- ordered Hf₀.₅Zr₀.₅O₂ (Pc, No. 7), F_O–F_O complex, polar orthorhombic phase, Hf and Zr in alternate (001) planes, charge +1, spin 1/2, on the O site with 1 Hf and 2 Zr at a mean 2.11 Å and the O site with 2 Hf and 1 Zr at a mean 2.11 Å, about C1 symmetry, nucleus: Zr with 5 O at 2.13 to 2.22 Å and 2 F at 2.18 to 2.33 Å, with the most spin: HSE (remark: not checked against measurements; this charge is never the stable one; the sign means little, as η is near 1) ⁹¹Zr quadrupole coupling constant CQ 48.3 MHz, ηQ 0.97
- monoclinic ZrO2 (P21/c), Ge on Zr's site next to Si on Zr's site, charge +1, spin 1/2, about C1 symmetry, nucleus: Zr with 7 O at 2.00 to 2.44 Å, 2.12 Å from the atom with the most spin: PBEsol on HSE06 geometries ⁹¹Zr quadrupole coupling constant CQ 41.1 MHz, N↑ − N↓ in the atom's Voronoi cell -0.011 electrons